Calculated properties

1. AgAu2Cu5 (Cmmm): vdW-DF-cx (remark: doubtful: it includes the strain energy of another functional's geometry) energy of mixing ΔE_mix (reference states: Au3Cu5 and Ag3Cu5, both in space group Cmmm) -16.33 meV/atom